Calculated properties

r²SCAN predicts that a Zn atom (bonded to 4 O; 3.83 Å from the defect) at interstitial H (charge -1; as H on metal; nearest metals Ga at 1.7 Å, Ga at 2.0 Å, Zn at 2.9 Å, Ga at 2.9 Å and Ga at 3.4 Å) in low-density a-InGaZnO4 model with ρ = 5.53 g·cm⁻³ (remark: not checked against measurements; a learned potential made the glass; usually not the lowest form at this charge; includes a lasting rearrangement of the glass; without the cell's charged background, about 0.2 eV higher per unit of positive charge; with the core hole its sign may differ) has an initial-state Zn 1s core-level shift (CLS) from the mean Zn binding energy in the defect-free film of 0.22 eV and a Zn 1s binding energy shift without final-state effects, relative to the same atom in the absence of the defect of -0.06 eV.